Crystal & Space group & Case & Theory & Remark & Result \\
\hline
tetrapotassium decachloro-μ-oxodiruthenate & No. 139 & hydrogen interstitial & r²SCAN+rVV10 with HSE06 band edges & further charges may be stable & unpaired-spin count for q = +1 4 \\
RbNaS & No. 129 & phosphorus replacing sulfur & r²SCAN+rVV10 with HSE06 band edges & - & unpaired-spin count for q = +2 1; unpaired-spin count for q = +1 2; unpaired-spin count for q = 0 1; unpaired-spin count for q = -1 0.00 \\
Ag$_{3}$HfF$_{7}$ & No. 8 & oxygen replacing fluorine, on the 4b lattice site at 0.36, 0.19, 0.86 & r²SCAN with HSE06 band edges & - & unpaired-spin count for q = +1 2; unpaired-spin count for q = 0 1; unpaired-spin count for q = -1 0.00 \\
orthorhombic calcium metagermanate perovskite & - & calcium vacancy defect & r²SCAN with HSE06 band edges & - & unpaired-spin count for q = +2 0.00; unpaired-spin count for q = -1 1; unpaired-spin count for q = -2 0.00 \\